Simulation summary

An O atom (bonded to 1 Ga and 3 Zn; 2.77 Å from the defect) at an O vacancy holding one H (charge +1; as H on metal; the missing O was bonded to 3 In and 1 Zn; nearest metals Zn at 1.9 Å, In at 2.0 Å, In at 2.4 Å, In at 2.4 Å and Ga at 3.5 Å) in amorphous InGaZnO4 was studied in HSE06 on r²SCAN geometries (remark: such values missed their lab check; a learned potential made the glass), where its ¹⁷O quadrupole coupling constant (C_Q) equals -3.34 MHz.